First-principles data

Formula, Space group, System, Method, Remark, Result
Zr4SeS, C2/m, -, GFN1-xTB (tight binding), doubtful: it includes the strain energy of another functional's geometry, mixing enthalpy with respect to P63/mmc Zr2S and P63/mmc Zr2Se -10.69 meV per atom
tetragonal Mn2FePdNi2(110) slab, No. 99, 3.9 Å thick, DFT-PBEsol, doubtful, DOS spin polarization near EF -47.20 %